Calculated properties

Compound	Symmetry	Case	Method	Remark	Electron band mass [m_0]
RuO4	C2/c	at 2 GPa	r2SCAN+rVV10	-	2.55
ordered Ga0.875Al0.125P	P3m1	-3% biaxial strain in the (0001) plane	revPBE	-	0.32
NaLiNb2O6	R3	-	WC	-	1.46
YAlTaNbO8	P2	-	DFT (PBE)	-	3.86
NaAgCl2	P4/mmm	-	mBJ	-	0.44
HfSiO4 (hafnium(IV) silicate)	P-42_1m	at 5 GPa	DFT-LDA	-	1.30
WSTe	Cm	-0.8% uniaxial strain along [100]	DFT-LDA	doubtful	0.54
PbSnBr4	R-3m	-	rev-vdW-DF2	-	0.42